First-principles data

Formula & Space group & Case & Theory & Surface energy [J/m²] \\
\hline
ScPt2Zn & I-4m2 & (100) surface, 5.7 Å film & SevenNet-0 (machine-learned potential) & 1.43 \\
Cd3Zn2S5 & Imm2 & (100) surface, 5.9 Å film & PBEsol & 0.48 \\